Computed values

the (11-20) Ag2Al2Cu surface in R3m (8.6 Å film) was studied in WC, where its density of states within about 0.2 eV of the Fermi level equals 0.344 states/eV per atom.

Within r2SCAN+rVV10, the (10-11) Cr6Ge6Sc surface in P6/mmm (11.5 Å film) (remark: doubtful: the cells may be in different spin or electronic states, so their differences needn't come from the stated change) is found to have a density of states within about 0.2 eV of the Fermi level of 0.718 states/eV per atom.

Within GGA-PBEsol, Pd2SbY in P63/mmc is found to have a density of states within about 0.2 eV of the Fermi level of 0.630 states/eV per atom, a shear modulus (Hill average) of 41.35 GPa, a Young's modulus (Hill average) of 111.4 GPa, an elastic constant C11 of 194.1 GPa, an elastic constant C12 of 112.1 GPa and an elastic constant C13 of 84.14 GPa.

Within r²SCAN, the (010) surface of V3Al in Cmmm (6.4 Å film) is found to have a density of states within about 0.2 eV of the Fermi level of 0.940 states/eV per atom.

the (11-20) BGaMo2 surface in P63/mmc (7.7 Å film) was studied in GGA-PBEsol, where its density of states within about 0.2 eV of the Fermi level equals 0.647 states/eV per atom.

Within r²SCAN, the (110) InIr2W surface in P4/mmm (8.1 Å film) (remark: doubtful) is found to have a density of states within about 0.2 eV of the Fermi level of 0.684 states/eV per atom.

Within HSE06+D3(BJ), a two-dimensional crystal of 1T-niobium(IV) telluride (4 layers) is found to have a density of states within about 0.2 eV of the Fermi level of 0.532 states/eV per atom.

the (11-20) Ag2BiIn5Ni2 surface in P3m1 (4.5 Å film) was studied in HSE (remark: doubtful), where its density of states within about 0.2 eV of the Fermi level equals 0.366 states/eV per atom.

the (11-20) NSnY2 surface in P63/mmc (8.7 Å film) was studied in vdW-DF3-opt2, where its density of states within about 0.2 eV of the Fermi level equals 0.641 states/eV per atom.

Within HSE12s, the (100) AlCu3Ni4 surface in I4/mmm (7.2 Å film) is found to have a density of states within about 0.2 eV of the Fermi level of 0.344 states/eV per atom.

A (100)-oriented film of La2Pd2Sn (about 12 Å thick (on the ordered crystal's own axes), with Lu for the outermost La) was studied in rev-vdW-DF2, where its density of states within about 0.2 eV of the Fermi level equals 0.459 states/eV per atom.

Within GGA-PBEsol, the (110) B2CoFe2Pt surface in Fmm2 (5.5 Å film) is found to have a density of states within about 0.2 eV of the Fermi level of 0.787 states/eV per atom, a spin polarisation near the Fermi level of -42.84 % and a largest spin moment on one atom of 2.712 μB.

Within GGA-PBEsol, the (001) AuPd8Sn2 surface in C2/m (12.1 Å film) is found to have a density of states within about 0.2 eV of the Fermi level of 0.635 states/eV per atom.

Within optB88-vdW, the (100) surface of SrRh2Ga2 in P4/nmm (6.5 Å film) is found to have a density of states within about 0.2 eV of the Fermi level of 0.462 states/eV per atom.

Within PBEsol+SOC, NaCl-type americium monophosphide is found to have a density of states within about 0.2 eV of the Fermi level of 2.119 states/eV per atom, a largest spin moment on one atom of 5.629 μB and a largest orbital moment on one atom, in size of 1.163 μB.

Within GGA-PBEsol, the (10-10) Sc8Te surface in P-62m (21.7 Å film) is found to have a density of states within about 0.2 eV of the Fermi level of 1.358 states/eV per atom.

A (101) film of TaRu3Ge2 (about 11 Å thick (on the ordered crystal's own axes), with Pt for the outermost Ru) was studied in r²SCAN, where its density of states within about 0.2 eV of the Fermi level equals 0.422 states/eV per atom.

A sheet of NbMo3S8 in Cm (2 layers) was studied in HSE06+D3(BJ), where its density of states within about 0.2 eV of the Fermi level equals 0.193 states/eV per atom.

Within GGA-PBEsol, a (100) film of YbRu2Si2 (about 8 Å thick, with Au for the outermost Ru) (remark: doubtful) is found to have a density of states within about 0.2 eV of the Fermi level of 1.436 states/eV per atom.

NbRu3 in I4/mmm was studied in SOGGA, where its density of states within about 0.2 eV of the Fermi level equals 1.072 states/eV per atom and its mean Fermi velocity equals 4.544 10⁵ m/s.

Within HSEsol, the (10-10) Ag2BaIn4Pd surface in R-3m (6.7 Å film) is found to have a density of states within about 0.2 eV of the Fermi level of 0.332 states/eV per atom.

Within GGA-PBEsol, the (110) Ag8ScZn2 surface in C2/m (7.9 Å film) is found to have a density of states within about 0.2 eV of the Fermi level of 0.449 states/eV per atom.

A (001) film of Pd2AuCu2 (about 9 Å thick ({110} on the underlying tetragonal axes), with Ni for the outermost Pd) was studied in r²SCAN, where its density of states within about 0.2 eV of the Fermi level equals 0.599 states/eV per atom, its spin polarisation near the Fermi level equals -40.91 % and its largest spin moment on one atom equals 0.955 μB.

the (101) Cu5Ta surface in P4/mmm (7.8 Å film) was studied in GGA-PBEsol, where its density of states within about 0.2 eV of the Fermi level equals 0.430 states/eV per atom.

The (001) surface of ZrIr in Cmcm (6.5 Å film) was studied in HISS, where its density of states within about 0.2 eV of the Fermi level equals 0.461 states/eV per atom.

Within r2SCAN+rVV10+SOC, the (11-20) CNSn2Zr4 surface in P-3m1 (6.6 Å film) is found to have a density of states within about 0.2 eV of the Fermi level of 0.596 states/eV per atom.

the (001) Ge2LaPd4 surface in P42/mnm (9.8 Å film) was studied in GGA-PBEsol, where its density of states within about 0.2 eV of the Fermi level equals 0.718 states/eV per atom.

Within OFR2, PuMn2Si2 in I4/mmm is found to have a density of states within about 0.2 eV of the Fermi level of 0.988 states/eV per atom, a spin polarisation near the Fermi level of 63.61 % and a largest spin moment on one atom of 4.710 μB.

Within GGA-PBEsol, the (010) Rh2V surface in Pnma (8.1 Å film) is found to have a density of states within about 0.2 eV of the Fermi level of 0.964 states/eV per atom.

Within r²SCAN, the (001) Cu6MnPt2 surface in C2/m (11.1 Å film) (remark: not the ground state) is found to have a density of states within about 0.2 eV of the Fermi level of 0.296 states/eV per atom, a spin polarisation near the Fermi level of -6.30 % and a largest spin moment on one atom of 4.000 μB.

AgAu3 in P63/mmc was studied in MS0, where its density of states within about 0.2 eV of the Fermi level equals 0.300 states/eV per atom.

A (010)-oriented film of AlGa2Ru3 (about 13 Å thick ({110} on the underlying cubic axes), with Si for the outermost Ga) was studied in HSE, where its density of states within about 0.2 eV of the Fermi level equals 0.406 states/eV per atom.